DFT results

F2 on clean β-Si3N4(0001), coverage 0.67 per nm², reacted: split into 2 × F (on Si), 1 F-F bond opened; r2SCAN+rVV10 (remark: the surface is metastable, as it has a lower form); E_ads,nl (nonlocal dispersion part of the adsorption energy): -0.10 eV